⅔ F + ⅓ H on diamond (111) at −3% strain was studied in DFT-HSE06, where its IP equals 7.12 eV and its E_ea equals 1.79 eV.